Calculated properties

The reaction O-SiCl3* + H2O + pyridine → O-SiCl2(OH)* + pyridine·HCl (co-reactant's ligand exchange; following O-H* + SiCl4 → O-SiCl3* + HCl; the grafted Si is bonded to one O of the surface) on low-cristobalite SiO2(101) carrying 4.9 single (Q³) SiOH groups per 100 Å² (1.63 nm² surface cell) was studied in RPBE//r2SCAN+rVV10 (remark: not checked against measurements), where its binding energy of both co-adsorbed molecules before reaction, negative if bound equals -0.66 eV, its E(separated products) − E(separated reactants) equals -0.60 eV, its ΔE from infinitely separated reactants to infinitely separated products for the best of the sites tested equals -0.70 eV, its ΔE (separated reactants → adsorbed products, before desorption) equals -0.86 eV and its desorption energy of the gas-phase product equals 0.26 eV.